Simulation summary

| formula | space group | method | atomic volume [Å^3/atom] |
|---|---|---|---|
| InAlP2 | P-4m2 | r2SCANh | 22.8 |